DFT results

Within B3LYP, zinc-blende ZnS (space group F-43m) (at 3 GPa) is found to have a calculated band gap of 3.80 eV. Measurements on ZnS (sphalerite, F-43m) at ambient pressure find a band gap of 3.6 eV (at Γ).
Within HSE, rhombohedral barium metatitanate (space group R3m) (+3% uniaxial strain along [0001]) is found to have a calculated band gap of 3.97 eV. When unstrained BaTiO3 (perovskite, P4mm) is measured, the band gap is 3.3 eV (approximate).
Within GGA-PBE, V (space group Im-3m) (+1% biaxial strain in the (001) plane) is found to have a calculated band gap of 0.00 eV. In the lab, unstrained V (Im-3m) shows a band gap of 0 eV (a metal, no gap).
rock-salt zinc monoxide was studied in WC, where its calculated band gap equals 0.86 eV. When ZnO (phase not stated) is measured, the band gap is 3.37 eV (direct, bulk, approximate).